DFT results

La2IrZnIn (space group P21/m); r2SCAN; resistivity times mean free path along worst axis 34.8 ×10⁻¹⁶ Ω m²